{"compound": "rutile SnO2", "space_group": "P42/mnm, #136", "system": "Sn-site Tc (TcSn), charge 0, spin 3/2, about D2h symmetry, nucleus: O with 1 Tc at 2.03 Å and 2 Sn at 2.07 Å, 2.03 Å from the atom with the most spin, mean of 2 alike", "method": "DD-PBE0 on HSE06 geometries", "isotropic ¹⁷O hyperfine coupling a [MHz]": 1.17, "axial ¹⁷O hyperfine coupling b (A∥ = a + 2b) [MHz]": -2.40, "quadrupole coupling eQVzz/h of ¹⁷O [MHz]": 6.41, "net spin on the atom (in its Voronoi cell) [electrons]": 0.070}
{"compound": "amorphous GaZnO_x (Ga/Zn = 1/5)", "system": "Zn atom (bonded to 3 O; 3.91 Å from the defect) at an O vacancy holding one H (charge -1; as H on metal; the missing O was bonded to 4 Zn; nearest metals Zn at 1.6 Å, Zn at 1.8 Å, Zn at 1.8 Å, Zn at 2.5 Å and Zn at 3.4 Å)", "method": "r2SCAN", "remark": "such values missed their lab check; a learned potential made the glass; metals trap two of the electrons, and in HSE06 such forms are almost never as stable as charge +1", "quadrupole coupling C_Q of ⁶⁷Zn [MHz]": 49.5, "field-gradient asymmetry η": 0.51}
{"compound": "α-quartz SiO2", "space_group": "P3221", "system": "F on O's site next to Sn on Si's site, net spin 0 μB at charge +1 and 1 μB at charge 0, in a metastable form at charge +1", "method": "r2SCAN + one-dimensional multiphonon theory with HSE06 coupling", "remark": "it has rearranged away from the named sites; such values missed their lab check badly, and real capture can be far faster", "direct multiphonon capture cross-section at 300 K (hole capture at charge 0) [cm²]": 2.4e-18}
{"compound": "InGaZnO4", "space_group": "P2/m, #10", "system": "vacancy–Sn complex (VGa–SnGa), no cation disorder, net spin moment 1 μB in charge state +1 and 2 μB in charge state 0, charge state +1 being a metastable configuration", "method": "r2SCAN", "remark": "may be a broken-symmetry spin state; one charge is never the lowest (negative U); the spin is unsure; the carrier's state changes on the way, so the curve is extrapolated; one charge would lose its carrier to a band; from an extrapolated curve; such barriers missed their lab check, and real ones can be far lower", "classical capture barrier from the configuration-coordinate curves (electron capture at charge +1) [eV]": 1.57, "Marcus capture barrier (electron capture at charge +1) [eV]": 1.52}
{"compound": "decomposition of surface-bound HCOOH to surface-bound CHOH and O on Mo(321) with 9.0 coadsorbed CO per nm²", "system": "periodic surface cell of 1.11 square nanometres", "method": "harmonic transition-state theory on optB88-vdW//rev-vdW-DF2", "remark": "the same calculation in rev-vdW-DF2 missed its lab check on clean surfaces' barriers; the layer has a lower arrangement that the search missed; the barrier may be too high, as the path starts above the reactants' lowest state; the layer rearranges into a higher form than its reference, and a lower one may exist; the search may have missed a lower arrangement of the layer; any barrier to entering the layer is left out", "log10 of the reaction probability per collision from the gas (300 °C, if the layer doesn't block it)": 0.0}
{"compound": "Si(111), with one OH on each top Si atom", "system": "ordered monolayer of the aminosilane C10H17NSi (O-H* + R-SiMe2(NMe2) → O-SiMe2R* + HNMe2, R = phenyl)", "method": "BEEF-vdW on rev-vdW-DF2 geometries", "remark": "this kind of calculation missed its lab check; at one density or more, includes a rearrangement of the surface", "packing density with the lowest energy per molecule (out of 2.23, 2.61 and 3.13) [molecules/nm²]": 2.23}
{"compound": "HfO2 in the polar orthorhombic Pca2_1 structure with Se substituted on 1.56% of the anion sites", "system": "Hf32O63Se cell at its equilibrium lattice parameters", "method": "HSE06", "remark": "not checked against measurements", "lattice constant a [Å]": 5.267, "lattice constant b [Å]": 5.060, "lattice constant c [Å]": 5.075}
{"compound": "ordered In0.5Al0.5P", "space_group": "P-4m2, #115", "system": "Al-site Ba (BaAl)", "method": "DD-RSH-CAM", "remark": "this method missed its lab check", "transition level above valence band (0/-1) [eV]": 0.77, "transition level below conduction band (0/-1) [eV]": 1.60}
{"compound": "amorphous mixed oxide of indium, gallium and zinc in the atomic proportions 1:1:2", "system": "O atom (neighbours Ga at 1.85 Å (which has 4 O), Zn at 1.90 Å (4 O), Ga at 1.93 Å (3 O); 3.07 Å from the defect) at an O vacancy (charge 0; the missing O was bonded to 1 Ga and 2 Zn; nearest metals Zn at 1.6 Å, Ga at 1.6 Å, Zn at 2.1 Å, Zn at 3.3 Å and Ga at 3.3 Å), broadened by 1 eV, energy scale aligned to the experimental peak of ZnO", "method": "r2SCAN with half a core hole", "remark": "such values missed their lab check; a learned potential made the glass; includes a lasting rearrangement of the glass", "onset of the O K-edge absorption (where the cross-section reaches 0.25 Mb) [eV]": 531.88, "centroid of the O K-edge absorption (over 528 to 548 eV) [eV]": 538.95, "peak energy of the O K-edge absorption (1st of 3 peaks) [eV]": 536.2, "peak energy of the O K-edge absorption (2nd of 3 peaks) [eV]": 539.5, "peak energy of the O K-edge absorption (3rd of 3 peaks) [eV]": 545.5}
{"compound": "monolayer SnSe2 supported by a polar CuBiP2Se6 monolayer", "system": "√3×√3 supercell stacked on 1×1 with a 30° rotation, lattice mismatch taken up by the polar layer, whose dipole points towards the SnSe2 on its side with Cu", "method": "optB86b-vdW", "remark": "not checked against measurements", "valence band maximum relative to the vacuum above [eV]": -5.870, "conduction band minimum relative to the vacuum above [eV]": -5.352}
{"compound": "gaseous Al3(C6H18PSi2)3H6 in the saturated vapor over solid Al3(C6H18PSi2)3H6 (C6H18PSi2 has SMILES C[Si](C)(C)[P-][Si](C)(C)C)", "system": "molecular crystal, space group P63", "method": "PBE0-D4//rev-vdW-DF2", "remark": "the same calculation in rev-vdW-DF2 missed its lab check on differences between like compounds; melting and decomposition are ignored; this method overstates metal-organics' vapor pressures, on average over tenfold", "mole fraction (at the temperature where the vapor pressure is 1 Torr)": 1}
{"compound": "gas-phase reaction SiH2(NEt2)2 + HF → SiH2F(NEt2) + HNEt2", "method": "transition-state theory on PBE0-D3(BJ)", "remark": "not checked against measurements; the reactants first form a complex; the barrier from the reactants' complex may be much higher", "log10 of the rate per molecule in s⁻¹ under 100 Pa of the co-reactant (200 °C)": 1.6, "log10 of the rate per molecule in s⁻¹ under 100 Pa of the co-reactant (300 °C)": 1.6, "log10 of the rate per molecule in s⁻¹ under 100 Pa of the co-reactant (400 °C)": 1.7}
{"compound": "bare Pd(111) substrate", "system": "ordered monolayer of the carboxylic acid C19H38O2 (R-COOH → RCOO* + ½ H2, R = octadecyl), molecular coverage 5.09 nm⁻², 1 per periodic cell", "method": "r2SCAN+rVV10 on rev-vdW-DF2 geometries", "remark": "this kind of calculation missed its lab check; r2SCAN+rVV10's magnetism here may be an artefact; such changes were mostly too negative", "change in work function on coating [eV]": -1.30}
{"compound": "pristine bixbyite-type Y2O3(111)", "system": "C atom (in CH3O; bonded to 3 H and O) of reacted MeOH (split into CH3O (on Y) and H (on O)), coverage 0.52 × 10¹⁴ cm⁻²", "method": "HSE06 ΔSCF on r2SCAN+rVV10 geometries", "remark": "its lab check passed, but had no case like this; other products may be lower", "core-level C 1s binding energy (from the vacuum level of the adsorbate-free surface, calibrated to one measured line) [eV]": 291.32}
{"compound": "reconstructed SrO-terminated tetragonal SrTiO3(001) after hydroxylation, with bridging OH on two Sr and lattice OH, in which 1.7 OH per nm² have been replaced by F", "system": "in-plane supercell area: 1.21 nm2", "method": "r2SCAN+rVV10", "shift of the vacuum level from the unmodified surface (against the potential deep in the slab) [eV]": 0.56}
{"compound": "surface reaction CHCC* → CCC* + H* over θ-CuAl2(101) (Al/Cu termination)", "method": "harmonic transition-state theory on r2SCAN+rVV10//rev-vdW-DF2", "remark": "the same calculation in rev-vdW-DF2 missed its lab check on barriers; the surface itself rearranges", "log10 of the forward rate constant in s⁻¹ (200 °C)": -3.6, "log10 of the forward rate constant in s⁻¹ (300 °C)": -0.6, "log10 of the forward rate constant in s⁻¹ (400 °C)": 1.4, "log10 of the backward rate constant in s⁻¹ (300 °C, per site at unit coverages)": 4.0}
{"compound": "Br adsorbed on clean Ag(111), coverage 4.6 nm⁻²", "system": "reaction 1/2 Br2(g) → Br(surface), in-plane supercell area: 0.86 nm2", "method": "RPBE//r2SCAN+rVV10", "remark": "r2SCAN+rVV10 missed its lab check", "mean reaction energy (from zero up to this coverage) [eV]": -1.16, "mean reaction energy (from 3.5 per nm² up to this coverage) [eV]": -1.15}
{"compound": "wurtzite ZnO with Na on 16.7% of the cation sites and Ga on 16.7% of the cation sites", "system": "stress-free, one quasi-random Zn32Na8Ga8O48 cell, uniform polarization reversal through the layered hexagonal structure", "method": "HSE06 on r2SCAN+rVV10 geometries", "theoretical band gap (at the transition state) [eV]": 2.24}
{"compound": "near-interface Si vacancy in Al2O3/Si(001)", "system": "0.2 Å into the Si from interface 1, the upper (001) face of Si against Al2O3, at a site bonded to 2 O + 2 Si, Fermi level at the VBM of Si, against Si", "method": "HSE06", "remark": "one site in one model; includes a wider rearrangement of the stack; not converged with the cell's size; not checked against measurements", "formation energy (charge -1) [eV]": 2.70}
{"compound": "RuAl-on-RuAl(110) thermal ALD (Al/Ru-terminated starting surface, RuCl4 pulse then Al(CH3)3 pulse)", "system": "doses: 10 Pa for 2 s then 100 Pa for 10 s, with 5 s purges", "method": "a mean-field microkinetic model on RPBE//rev-vdW-DF2 (worse than guessing on published processes)", "remark": "this model missed its lab check; growth from the precursor alone may be false; saturation is unsure, as dense layers rebuild the surface; no growth of RuAl, with solid C favoured; that may be false, as this functional puts deposition too far uphill", "net Al growth per cycle (100 °C) [atoms/nm²]": 0.00, "net Ru growth per cycle (100 °C) [atoms/nm²]": 0.00, "net Al growth per cycle (200 °C) [atoms/nm²]": 0.00, "net Ru growth per cycle (200 °C) [atoms/nm²]": 0.00, "net Al growth per cycle (300 °C) [atoms/nm²]": 0.00, "net Ru growth per cycle (300 °C) [atoms/nm²]": 0.00}
{"compound": "amorphous GaZnO_x (Ga/Zn = 5/1)", "system": "Zn atom (neighbours O at 1.99, 2.01, 2.04, 2.06 and 2.36 Å; nearest metal Ga at 2.97 Å; 3.09 Å from the defect) at interstitial H (charge +1; as a hydroxyl; nearest metals Ga at 2.4 Å, Ga at 2.4 Å, Ga at 2.5 Å, Ga at 2.9 Å and Zn at 3.1 Å)", "method": "r2SCAN", "remark": "not checked against measurements; a learned potential made the glass; without the cell's charged background, about 0.2 eV higher per unit of positive charge; with the core hole its sign may differ", "initial-state Zn 1s binding-energy shift (relative to its element's mean in the defect-free film) [eV]": 0.12, "initial-state Zn 1s binding-energy shift (relative to the same atom without the defect) [eV]": 0.57}
{"compound": "amorphous mixed oxide of indium, gallium and zinc in the atomic proportions 1:3:6", "system": "Zn atom (bonded to 4 O; 2.86 Å from the defect) at an O vacancy holding one H (charge +1; as H on metal; the missing O was bonded to 4 Zn; nearest metals Zn at 2.0 Å, Zn at 2.0 Å, Zn at 2.9 Å, Zn at 2.9 Å and Zn at 3.3 Å)", "method": "LAK on r2SCAN geometries", "remark": "such values missed their lab check; a learned potential made the glass", "quadrupole coupling C_Q of ⁶⁷Zn [MHz]": 28.5}
{"compound": "surface step Si3H8* → SiH3SiH2* + SiH3* on Si-terminated tetragonal WSi2(112) with a preadsorbed Si coverage of 14.5 nm⁻²", "system": "periodic surface cell of 1.24 square nanometres", "method": "harmonic transition-state theory on optB88-vdW//rev-vdW-DF2", "remark": "the same calculation in rev-vdW-DF2 missed its lab check on clean surfaces' barriers; an adsorbed state may be short-lived; the surface itself rearranges; the layer rearranges into a lower form than its reference; the search may have missed a lower arrangement of the layer", "log10 of the backward rate constant in s⁻¹ (300 °C, per site at unit coverages)": -12.4}
{"compound": "gaseous PtCl2(tmeda)⁺", "system": "doublet, cation of: dichloro(tetramethylethylenediamine)platinum", "method": "ωB97X-D3(BJ)", "Hirshfeld charge on the Pt atom [e]": 0.46, "Hirshfeld charge on each Cl atom [e]": -0.12, "Hirshfeld charge on the tetramethylethylenediamine ligand [e]": 0.77, "Hirshfeld spin population on the Pt atom": 0.55, "Hirshfeld spin population on each Cl atom": 0.21, "Hirshfeld spin population on the tetramethylethylenediamine ligand": 0.03}
{"compound": "otherwise clean GaP(110)", "system": "reaction AsH2* → AsH* + H* (decomposition of an adsorbed fragment; the group's H moves to a surface P atom that is three or more bonds from its site, and its As atom bonds to a surface P atom that is three or more bonds from its site) at two bonded surface atoms (Ga-AsH2 and P-H), computational cell spanning 1.25 nm^2", "method": "r2SCAN+rVV10", "remark": "not checked against measurements", "reaction energy [eV]": 1.46}
{"compound": "Ga vacancy (V_Ga) near the heterojunction of pseudomorphic Al0.5Ga0.5N with GaN(0001)", "system": "depth 3.6 Å in GaN, interface 1 = Ga-polar (0001) GaN meeting Al0.5Ga0.5N, 4 N nearest neighbours", "method": "HSE06", "remark": "one site in one model; this method missed its lab check", "vertical level above valence band of GaN (charge -1 to -2) [eV]": 2.42, "relaxation energy after the vertical transition (charge -1 to -2) [eV]": 0.61, "vertical level above valence band of GaN (charge -2 to -1) [eV]": 1.28, "relaxation energy after the vertical transition (charge -2 to -1) [eV]": 0.53, "mass-weighted displacement ΔQ between the charge states (-1/-2) [amu^½ Å]": 1.8}
{"compound": "zinc blende ZnO with Sc on 8.33% of the cation sites and compensating vacancies on 4.17% of the cation sites", "system": "stress-free, one quasi-random Zn42Sc4O48 cell", "method": "r2SCAN+rVV10", "remark": "the same calculation in HSE06 missed its lab check", "theoretical band gap (counting any defect levels) [eV]": 1.44}
{"compound": "Mg monomer on monolayer MoTe2", "method": "r2SCAN+rVV10", "distance to the nearest Te atom (at the easiest hop's saddle) [Å]": 3.30, "height above the clean surface's outermost atom (at the easiest hop's saddle) [Å]": 2.77, "Bader charge (at the easiest hop's saddle) [e]": 0.37, "magnitude of its Hirshfeld spin moment (at the easiest hop's saddle) [μB]": 0.00}
{"compound": "Hf0.5Zr0.5O2/SiO2 on Si(001)", "system": "interstitial H (charge +1; 1.0 Å into the amorphous Hf0.5Zr0.5O2 from the SiO2/Hf0.5Zr0.5O2 interface nearest the channel's lower face; nearest its centre are H at 0.0 Å, O at 1.0 Å and Si at 2.2 Å) in a stack", "method": "PBEsol on HSE06 geometries", "remark": "atoms' shifts narrowly missed their lab check; one small model of the interface", "initial-state O 1s binding-energy shift caused by the defect (one atom 1.0 Å from the defect's centre) [eV]": 2.20, "initial-state Si 2p binding-energy shift caused by the defect (one atom 2.2 Å from the defect's centre) [eV]": 0.85, "initial-state O 1s binding-energy shift caused by the defect (one atom 2.3 Å from the defect's centre) [eV]": 0.38, "initial-state O 1s binding-energy shift caused by the defect (one atom 2.5 Å from the defect's centre) [eV]": 0.25, "initial-state O 1s binding-energy shift caused by the defect (one atom 2.7 Å from the defect's centre, the lower in value of 2 sorts there) [eV]": 0.17, "initial-state O 1s binding-energy shift caused by the defect (one atom 2.7 Å from the defect's centre, the higher in value of 2 sorts there) [eV]": 0.47}
{"compound": "AlN", "system": "Al-site Au (AuAl), charge 0, spin 1, about C1 symmetry, nucleus: Au with 4 N at 2.11 to 2.18 Å, part of the defect and with the most spin", "method": "PBEsol on HSE06 geometries", "remark": "transition-metal guests' couplings missed their lab check; the orbital term is left out, and may be large", "isotropic ¹⁹⁷Au hyperfine coupling a [MHz]": -41.7, "axial ¹⁹⁷Au hyperfine coupling b (A∥ = a + 2b) [MHz]": -5.80}
{"compound": "aqueous-phase Si–N bond cleavage by H2O in the silicon nitride model cluster Si(OH)3-NHSiH3", "system": "no added explicit water, 1 mol L⁻¹ etchant, direct reaction path bypassing any adduct", "method": "ωB97M-V/SMD//B3LYP-D4", "remark": "this method missed its lab check", "Gibbs energy of the reactant complex relative to the separated reactants (25 °C) [kJ/mol]": 9.0, "Gibbs energy of the transition state relative to the separated reactants (Si-O forms and Si-N breaks, 25 °C) [kJ/mol]": 123.5, "Gibbs energy of the product complex relative to the separated reactants (25 °C) [kJ/mol]": -18.7}
{"compound": "beta-Si3N4", "space_group": "P63/m", "system": "Mg on Si's site next to Ti on Si's site, charge -1, spin 1/2, about C1 symmetry, nucleus: Si with 4 N at 1.72 to 1.74 Å, 1.74 Å from the atom with the most spin, the lower in isotropic coupling's size of 2 such", "method": "PBEsol on HSE06 geometries", "remark": "the isotropic part lacks core polarization", "isotropic ²⁹Si hyperfine coupling a [MHz]": 19.0, "axial ²⁹Si hyperfine coupling b (A∥ = a + 2b) [MHz]": 0.45}